First-principles data

Calculations on an Al atom (bonded to H and 2 C, and to O of the surface) of intact adsorbed AlHMe2 on a-HfO2 functionalized with OH at 6.7 groups/nm² (adsorption density 0.84 nm⁻²) with r²SCAN ΔSCF on r²SCAN+rVV10 geometries (remark: not checked against measurements; one small patch, and a learned potential made the glass) yield a core-level Al 2p3/2 binding-energy shift (relative to Al bonded to H and 2 C in gaseous AlHMe2) of -2.80 eV, an initial-state part of the Al 2p3/2 shift (relative to Al bonded to H and 2 C in gaseous AlHMe2) of -1.16 eV and a final-state (screening) part of the Al 2p3/2 shift (relative to Al bonded to H and 2 C in gaseous AlHMe2) of -1.64 eV.